Calculations on WRe2Te4 [P-1] (temperature: 600, bands: hse06, carriers: electrons, doping: 19) with AMSET without the carriers' screening of phonons (r2SCAN's bands fitted to HSE06's, with spin-orbit coupling) yield a μ_n at 600 K from AMSET of 92 cm²/Vs, a second-best-axis μ_n at 600 K computed with AMSET of 107 cm²/Vs, a fraction of electron scattering due to polar phonons in the pure crystal at 600 K of 81 %, a polar optical phonon scattering rate of electrons in the pure crystal at 600 K of 12.7 per ps, an electron drift mobility μ computed using AMSET at a carrier density of 10¹⁹ cm⁻³ and 600 K of 48 cm²/Vs and an electrical conductivity σ calculated with AMSET for 10¹⁹ cm⁻³ electron doping at 600 K of 77 S/cm.

Calculations on InScSe₂ [R3̄m, No. 166] (temperature: 600, bands: hse06, carriers: electrons, doping: 19) with AMSET without the carriers' screening of phonons (r2SCAN's bands fitted to HSE06's, with spin-orbit coupling) yield a μ_n at 600 K from AMSET of 9 cm²/Vs, a second-best-axis μ_n at 600 K computed with AMSET of 9 cm²/Vs, a fraction of electron scattering due to polar phonons in the pure crystal at 600 K of 96 %, a polar optical phonon scattering rate of electrons in the pure crystal at 600 K of 253.4 per ps, an electron drift mobility μ computed using AMSET at a carrier density of 10¹⁹ cm⁻³ and 600 K of 9 cm²/Vs and an electrical conductivity σ calculated with AMSET for 10¹⁹ cm⁻³ electron doping at 600 K of 15 S/cm.

With AMSET without the carriers' screening of phonons (r2SCAN's bands fitted to HSE06's, with spin-orbit coupling), we obtain for BaSe2 [I4/mcm] (temperature: 600, bands: hse06, carriers: electrons, doping: 19) a μ_n at 600 K from AMSET of 12 cm²/Vs, a second-best-axis μ_n at 600 K computed with AMSET of 16 cm²/Vs, a fraction of electron scattering due to polar phonons in the pure crystal at 600 K of 92 %, a polar optical phonon scattering rate of electrons in the pure crystal at 600 K of 273.3 per ps, an electron drift mobility μ computed using AMSET at a carrier density of 10¹⁹ cm⁻³ and 600 K of 11 cm²/Vs and an electrical conductivity σ calculated with AMSET for 10¹⁹ cm⁻³ electron doping at 600 K of 18 S/cm.